Computed values

When Ir in solid solution in Nb2N (space group P-31m, No. 162) (chemical potentials bounded by the elemental phases or spontaneous vacancy formation, competing compounds not considered) is calculated with DFT (r2SCAN) (remark: this method missed its lab check), the equilibrium activation energy for diffusion by the Nb vacancy mechanism, relative to its most stable site (Nb-rich limit) is 5.32 eV and the equilibrium E_a for Nb-vacancy-assisted diffusion from the ground-state site, N-rich is 3.74 eV.
When dissolved Li in Nb4N3 (space group I4/mmm) (rich limits set by the pure elements or spontaneous vacancies, ignoring other compounds) is calculated with optB86b-vdW on r²SCAN geometries (remark: the same calculation in r2SCAN missed its lab check), the equilibrium activation energy for diffusion by the Nb vacancy mechanism, relative to its most stable site (Nb-rich limit) is 5.45 eV and the equilibrium E_a for Nb-vacancy-assisted diffusion from the ground-state site, N-rich is 3.44 eV.